| Crystal | Space group | Method | r²SCAN energy gap without spin-orbit interaction [eV] |
|---|---|---|---|
| C8H6MoO3 | P21/c, #14 | r2SCAN | 3.67 |
| C4H9B5La2O15 | Cc, #9 | r2SCAN | 5.15 |
| C2H8N2O3 | Pna21, #33 | r2SCAN | 4.14 |
| Y4N2S3 | C2/c, #15 | r2SCAN | 1.98 |
| LaMgAuTe3 | P21/m | r2SCAN | 0.23 |
| K2LiRhBr6 | P-3m1, #164 | r2SCAN | 1.68 |
| Ba2CuO2I | P21/m | r2SCAN | 2.62 |
| CsAc2F7 | Cmmm | r2SCAN | 6.44 |
| Li4Y3ScS8 | R-3m, #166 | r2SCAN | 2.16 |
| RbTlCaF4 | I4mm | r2SCAN | 4.68 |
| CsRb2HgH5 | I4/mcm | r2SCAN | 3.27 |
| RbLi3(NO3)4 | R32 | r2SCAN | 3.24 |